β-silicon nitride, Mg–O defect pair (MgSi–ON), charge -1, on the N site with 3 Si at 1.73 Å, atom: O with 2 Si at 1.68 to 1.69 Å and 1 Mg at 1.98 Å, part of the defect | r2SCAN | net Bader charge on O in the ground state -1.67 e
bare monoclinic ZrO2(-111), surface O atom (bonded to 2 Zr, and to Hf of the adsorbate; level with the adsorbate-free surface's top heavy atom) beside the adsorbed product of the step Hf(NMe2)4 → Hf(NMe2)3* + NMe2*, coverage 0.75 per nm² | r2SCAN on r2SCAN+rVV10 geometries (remark: the product may have lower forms) | O Bader charge (ground state) -1.27 e | Q_Bader of O (final state, incl. core-hole charge) -0.78 e
amorphous SiO2 with a surface fluorine density of 4.1 nm⁻², surface O atom (bonded to Si, and to Al of the adsorbate; 0.4 Å below the adsorbate-free surface's top heavy atom) beside reacted AlMe3 (split into C2H6Al (on F and O) and CH3 (on Si)), coverage 0.69 per nm² | r2SCAN on r2SCAN+rVV10 geometries (remark: one small patch, and a learned potential made the glass; the surface is metastable, as it has a lower form; other products may be lower) | O Bader charge (ground state) -1.62 e | Q_Bader of O (final state, incl. core-hole charge) -0.88 e
TiN(111), with a full layer of O in the places of the next N, and H on one O in three, O atom (in HO2; bonded to O, and to Ti of the surface) of reacted O2 (turned into HO2 (with H from the slab, on Ti)), coverage 1.08 per nm² | r2SCAN on r2SCAN+rVV10 geometries (remark: an idealized termination; other products may be lower) | O Bader charge (ground state) -0.51 e | Q_Bader of O (final state, incl. core-hole charge) -0.41 e | adsorbate's uptake of Bader electrons in response to core ionisation (overstates the charge transfer) 0.94
(001)-oriented monoclinic HfO2 between (001)-oriented TaC electrodes, O atom (bonded to 3 Hf at 2.06 to 2.14 Å; 5.4 Å into the monoclinic HfO2(001) from the electrode's outer plane) in a stack | r2SCAN (remark: one small model of the interface) | O Bader charge (ground state) -1.35 e | number of electrons gained by the core-ionized atom in bands within ~1 eV of EF 0.00
zinc(II) oxide (ZnO), Sc at the Zn position (ScZn), charge +1, atom: O with 1 Sc at 2.00 Å and 3 Zn at 2.02 Å, 2.0 Å from the defect | r2SCAN | net Bader charge on O in the ground state -1.30 e | Bader charge difference Δq of O (defective minus pristine crystal) -0.03 e
monoclinic hafnium dioxide, Be at the Hf position (BeHf), charge -2 | r2SCAN | Bader charge on a single O atom at 3.4 Å from the defect centre -1.36 e | Bader charge on a single Hf atom at 3.5 Å from the defect centre 2.63 e | Bader charge on a single Hf atom at 3.6 Å from the defect centre 2.65 e | Bader charge on a single Hf atom at 3.7 Å from the defect centre 2.65 e | Bader charge on a single Hf atom at 3.8 Å from the defect centre 2.65 e | Bader charge on a single O atom at 4.7 Å from the defect centre -1.30 e
clean α-Al2O3(0001), O atom (bonded to H and C) of intact adsorbed EtCOOH, coverage 0.73 per nm² | r2SCAN on r2SCAN+rVV10 geometries (remark: at best metastable, as a reacted form is lower) | O Bader charge (ground state) -1.19 e
rutile stannic oxide (space group No. 136), F–vacancy defect pair (FO–VSn), charge -3 | r2SCAN | mean QTAIM charge q(O) of 2 atoms 3.2 Å from the centre of the defect -1.29 e | Bader charge on a single O atom at 3.3 Å from the defect centre -1.24 e | Bader charge on a single Sn atom at 3.5 Å from the defect centre 2.53 e | mean QTAIM charge q(O) of 2 atoms 3.8 Å from the centre of the defect -1.29 e | Bader charge on a single O atom at 3.9 Å from the defect centre -1.29 e | Bader charge on a single Sn atom at 4.0 Å from the defect centre 2.57 e
IGZO (InGaZnO4) (space group No. 10), Sn–vacancy defect pair (SnIn–VIn), Ga and Zn ordered in rows, charge -2, on the In site with 6 O at 2.15 to 2.21 Å and the In site with 6 O at 2.17 to 2.23 Å, atom: O with 1 Zn at 1.92 Å, 1 Sn at 1.99 Å and 1 In at 2.11 Å, 2.0 Å from the defect | r2SCAN | net Bader charge on O in the ground state -1.26 e | Bader charge difference Δq of O (defective minus pristine crystal) 0.02 e
bare Si0.5Ge0.5(100), with buckled dimers (p(2×2)), O atom (bonded to H and C) of intact adsorbed acetic acid, coverage 0.82 per nm² | r2SCAN on r2SCAN+rVV10 geometries (remark: one random arrangement of the alloy; less sure, as electrons probably drifted into a level that the hole pulls down) | Q_Bader of O (final state, incl. core-hole charge) -0.74 e | adsorbate's uptake of Bader electrons in response to core ionisation (overstates the charge transfer) 0.52
Ir(111)-(2×2) with 0.25 ML of O in fcc sites, surface O atom (bonded to 3 Ir, and to Hf of the adsorbate; 0.2 Å above the adsorbate-free surface's top heavy atom) beside intact adsorbed HfCp(NMe2)3, coverage 0.98 per nm² | r2SCAN on r2SCAN+rVV10 geometries | O Bader charge (ground state) -1.01 e | Q_Bader of O (final state, incl. core-hole charge) -0.74 e
β-gallia, Au at the Ga position (AuGa), charge 0, on the Ga site with 6 O at 1.94 to 2.07 Å, atom: O with 2 Ga at 1.79 to 1.86 Å, 2.5 Å from the defect | r2SCAN | net Bader charge on O in the ground state -1.27 e | Bader charge difference Δq of O (defective minus pristine crystal) 0.03 e
ditantalum nitride (Ta2N) (space group No. 162), O hopping between interstitial positions, at the highest saddle for diffusion in three dimensions, O next to 4 Ta and 3 N | r2SCAN | net Bader charge of oxygen -1.27 e | oxygen atomic volume V from Bader partitioning 8.4 Å^3
Si(111):H with a single H on every topmost Si atom, O atom (bonded to Ru, and to Si of the surface; one of 2 alike) of intact adsorbed RuO4, coverage 0.87 per nm² | r2SCAN on r2SCAN+rVV10 geometries (remark: at best metastable, as a reacted form is lower; a bond of the surface opens; less sure, as electrons probably drifted into a level that the hole pulls down) | Q_Bader of O (final state, incl. core-hole charge) -0.74 e | adsorbate's uptake of Bader electrons in response to core ionisation (overstates the charge transfer) 0.31
hydroxylated (0001) slab of hexagonal La2O3 (OH coverage: 10.0 nm⁻²), surface O atom (bonded to 4 La; 2.4 Å below the surface's top heavy atom; one of 5 alike) | r2SCAN on r2SCAN+rVV10 geometries (remark: one of several forms of this termination; the surface is metastable, as it has a lower form) | O Bader charge (ground state) -1.36 e | full span of initial-state O 1s XPS shifts within the set of like atoms (highest − lowest) 0.25 eV